Calculated properties

Fd-3m LaRu2(111) on R3m MoS2(0001)
functional: r²SCAN+rVV10
shortest distance across: 2.63 Å
interface dipole: -1.86 eV

crystalline Nb3TiC4 on amorphous HfO2 with 7 O/nm² between them
functional: r²SCAN with HSE06 band edges
remark: a learned potential made the glass; doubtful
hole barrier: 3.834 eV

P-4m2 InGaP2(100) [zincblende (110)]/R-3m RbTmS2(10-14) heterointerface
functional: r²SCAN+rVV10 with HSE06 band edges
remark: 4f levels left out
valence offset (film less substrate): 1.18 eV
conduction offset (film less substrate): -0.23 eV

Pnma Ir2Si(010) grown on P21/c TaON(100)
functional: r²SCAN+rVV10
shortest distance across: 1.75 Å
interface dipole: 0.12 eV

CrB on Ge(110)
functional: r2SCAN
interface energy: 1.91 J/m²

ScTa/amorphous Al2O3 stack
functional: r²SCAN with HSE06 band edges
remark: a learned potential made the glass; doubtful
hole barrier: 4.802 eV

P substituting for Si at the NiSi(001)/Si(001) interface, 1.12×10¹⁴ atoms/cm²
functional: r2SCAN
remark: the contact is strongly strained; an idealized interface; this method failed its lab check
energy relative to the main interface site (in place of Si, in the interior of Si): 0.90 eV
energy relative to the main interface site (in place of Si, in the seventh atomic layer of Si): 0.69 eV
energy relative to the main interface site (in place of Si, in the third atomic layer of Si): 0.17 eV
energy relative to the main interface site (in place of Si, in the second atomic layer of Si): 0.02 eV
energy relative to the main interface site (in place of Si, in the first atomic layer of Si): 0.00 eV
energy relative to the main interface site (in place of Si, in the interior of NiSi): 0.89 eV

GaN channel with an amorphous Nd0.6Ta0.4O1.16N0.5 dielectric
functional: r2SCAN
remark: a learned potential made the glass
insulator density: 7.386 g/cm³
insulator's optical permittivity: 4.773

substitutional B on the Si site at the CoSi2(001)/Si(001) interface, sevenfold structure, 0.84×10¹⁴ atoms/cm²
functional: r2SCAN
remark: another sort of site lies lower; the contact is strongly strained; the reference site may not be converged; an idealized interface; this method failed its lab check
segregation energy (from the interior of Si): -0.18 eV
segregation energy (from the interior of CoSi2): -1.19 eV

2D heterostructure WSSe/MoTeS
functional: r²SCAN+rVV10 with HSE06 band edges
electron barrier from the lower sheet into the upper: 1.365 eV

Zr2Si on a Si(001) substrate, with Se segregation
functional: r²SCAN with HSE06 band edges
remark: this method failed its lab check
electron barrier: 0.35 eV
hole barrier: 0.76 eV

monolayer MoS2 in contact with VS2
functional: r²SCAN+rVV10
unrelaxed work of separation: 0.367 J/m²
spacing: 3.078 Å
work function of the contact: 5.667 eV
change of vacuum level on adding the sheet: -0.114 eV